DFT results

crystal & system & functional & remark & result \\
\hline
amorphous HfO2 surface bearing 6.7 OH groups per nm² & reaction O-[C6H11]* + HfCp(NMe2)3 → O-Hf(C5H5)(NMe2)2* + [C6H11]NMe2 (HfCp(NMe2)3 = (cyclopentadienyl)tris(dimethylamido)hafnium) at a full inhibitor layer of 3-hexyne (bound by hexyne + H* → C6H11*; 2.5 per nm²), less one molecule per cell,, 1.19 nm² supercell, gas pressure 10 Pa & transition-state theory on rev-vdW-DF2//r2SCAN+rVV10 & not checked against measurements; an unconfirmed saddle; one patch of a glass that a learned potential made; with estimated vibrations & log10(k/s⁻¹) from the adsorbed state at 250 °C -4.4 \\
methylated amorphous SiO2 (a model of SiOCH), with 2.8 Si-CH3 and 1.4 OH per nm², carrying the product of O-H* + Ru(cymene)(chd) → O-Ru(cymene)(chd·H)* & reaction Ru(cymene)(chd·H)* + H2 → Ru(chd·H)(H2)* + cymene (with further changes of bonds), 1.45 nm² supercell, gas pressure 10 Pa & transition-state theory on rev-vdW-DF2//r2SCAN+rVV10 & not checked against measurements; a lower path may exist; one patch of a glass that a learned potential made; the slab may have a lower form; with estimated vibrations & log10(k/s⁻¹) from the adsorbed state at 250 °C -1.6 \\
amorphous Al2O3 surface bearing 7.2 OH groups per nm² & reaction O-[C3H9Si]* + MoOCl4 → O-MoCl4(O[C3H9Si])* at a full inhibitor layer of (dimethylamino)trimethylsilane (bound by SiMe3(NMe2) + H* → SiC3H9* + C2H7N; 2.7 per nm²), 1.11 nm² supercell, gas pressure 10 Pa & transition-state theory on rev-vdW-DF2//r2SCAN+rVV10 & not checked against measurements; an unconfirmed saddle; one patch of a glass that a learned potential made; the slab has a lower form; with estimated vibrations & log10(k/s⁻¹) from the adsorbed state at 400 °C -0.2 \\
bare ruthenium(0001) & reaction Hf(NEtMe)4 → C12H31HfN4* + H* (by C-H scission; Hf(NEtMe)4 = tetrakis(ethylmethylamido)hafnium) at a full inhibitor layer of butylphosphonic acid (bound by BuPO3H2 → PC4H10O3* + ½ H2; 5.7 per nm²), less one molecule per cell,, 1.57 nm² supercell, gas pressure 10 Pa & transition-state theory on optB88-vdW//r2SCAN+rVV10 & not checked against measurements; from a constrained structure, not a true saddle; the reference layer relaxed to a lower form; with estimated vibrations & log10(k/s⁻¹) from the adsorbed state at 250 °C -24.5 \\
β-Si3N4(0001) with mixed OH/NH termination (6.0 and 6.0 groups per nm², respectively) & reaction O-H* + MoCp2H2 → O-MoH2(C5H5)* + CpH (MoCp2H2 = bis(cyclopentadienyl)dihydridomolybdenum), 1.50 nm² supercell, gas pressure 10 Pa & transition-state theory on HSE06-D3(BJ)//r2SCAN+rVV10 & r2SCAN+rVV10 missed its lab check on sticking probabilities; the slab has a lower form & log10(k/s⁻¹) from the adsorbed state at 250 °C -4.6 \\
bare tungsten(110) & reaction HfCl4 → HfCl3* + Cl* at a full inhibitor layer of benzaldehyde (bound by benzaldehyde → C7H5O* + ½ H2; 2.0 per nm²), 1.48 nm² supercell, gas pressure 10 Pa & transition-state theory on optB88-vdW//r2SCAN+rVV10 & not checked against measurements; from a constrained structure, not a true saddle; the inhibitors move aside, over an unknown barrier; with estimated vibrations & log10(k/s⁻¹) from the adsorbed state at 250 °C 12.3 \\
pristine (100) surface of TiN & reaction [C2H5O]* + Ru(tmm)(CO)3 → [C2H5O]Ru(tmm)(CO)2* + CO (Ru(tmm)(CO)3 = tricarbonyl(trimethylenemethane)ruthenium) at a full inhibitor layer of ethanol (bound by EtOH → C2H5O* + ½ H2; 6.7 per nm²), 1.78 nm² supercell, gas pressure 10 Pa & transition-state theory on rev-vdW-DF2//r2SCAN+rVV10 & not checked against measurements; from a constrained structure, not a true saddle; its electronic state is in doubt; with estimated vibrations & log10(k/s⁻¹) from the adsorbed state at 250 °C -42.2 \\